{"compound": "ferrite (iron)", "system": "(111) slab, 4.1-Å-thick slab", "method": "GGA-PBE", "surface energy [J/m2]": 2.66, "experimental value": "Fe (α (bcc), Im-3m): mean surface energy = 2.2 J/m²"}
{"compound": "tetragonal sodium lanthanum sulfide (NaLaS2)", "space_group": "I41/amd", "system": "(110) slab, 6.1-Å-thick slab", "method": "PET-OMAD-S (machine-learned potential)", "surface energy [J/m2]": 0.72}
{"compound": "rhombohedral BiNbLi2O6", "space_group": "R-3", "system": "(11-20) slab, 10.4-Å-thick slab", "method": "GGA-PBE", "remark": "doubtful: it includes the strain energy of another functional's geometry", "surface energy [J/m2]": 0.84}
{"compound": "monoclinic Al5Cu4Au", "space_group": "Cm", "system": "(010) slab, 6.2-Å-thick slab", "method": "PET-OMat-S (machine-learned potential)", "surface energy [J/m2]": 1.11}
{"compound": "tetragonal PbSnS2", "space_group": "P4/mmm", "system": "(110) slab, 5.8-Å-thick slab", "method": "r2SCAN meta-GGA", "remark": "doubtful: it includes the strain energy of another functional's geometry", "surface energy [J/m2]": 0.07}
{"compound": "rhombohedral HfCaO2F2", "space_group": "R3m", "system": "(11-20) slab, 7.4-Å-thick slab", "method": "SevenNet-0+D3(BJ) (machine-learned potential)", "surface energy [J/m2]": 0.94}
{"compound": "orthorhombic GaRhNb2", "space_group": "Pmmm", "system": "(110) slab, 6.9-Å-thick slab", "method": "PW91", "remark": "doubtful: it includes the strain energy of another functional's geometry", "surface energy [J/m2]": 1.65}
{"compound": "tetragonal AlCuCoW", "space_group": "P4mm", "system": "(110) slab, 3.9-Å-thick slab", "method": "GGA-PBEsol", "surface energy [J/m2]": 2.19}
{"compound": "hieratite (potassium hexafluorosilicate)", "system": "(110) slab, 11.7-Å-thick slab", "method": "SevenNet-0 (machine-learned potential)", "surface energy [J/m2]": 0.18}
{"compound": "tetragonal VNb2CN2", "space_group": "I4/mmm", "system": "(001) slab, 20.0-Å-thick slab", "method": "GGA-PBE", "remark": "doubtful", "surface energy [J/m2]": 0.43}
{"compound": "rhombohedral ordered CdS0.2Se0.4Te0.4", "space_group": "R3m", "system": "(11-20) slab, 6.7-Å-thick slab", "method": "PW91", "remark": "doubtful: it includes the strain energy of another functional's geometry", "surface energy [J/m2]": 0.28}
{"compound": "orthorhombic CoFe2Mn", "space_group": "Imm2", "system": "(010) slab, 4.0-Å-thick slab", "method": "GGA-PBE", "surface energy [J/m2]": 2.32}
{"compound": "zinc-blende aluminum nitride", "system": "(110) slab, 6.2-Å-thick slab", "method": "GGA-PBE", "remark": "doubtful: it includes the strain energy of another functional's geometry", "surface energy [J/m2]": 2.28}
{"compound": "bcc niobium", "system": "(111) slab, 12.3-Å-thick slab", "method": "ADP (force field)", "surface energy [J/m2]": 2.07, "experimental value": "Nb (Im-3m): mean surface energy = 2.1 J/m² (high temperature, near melting point)"}
{"compound": "tetragonal Zr2HfN3", "space_group": "I4/mmm", "system": "(110) slab, 6.9-Å-thick slab", "method": "DFT-LDA", "remark": "doubtful: it includes the strain energy of another functional's geometry", "surface energy [J/m2]": 1.94}
{"compound": "trigonal Al4N3P", "space_group": "P3m1", "system": "(11-20) slab, 8.2-Å-thick slab", "method": "DFT-LDA", "surface energy [J/m2]": 1.27}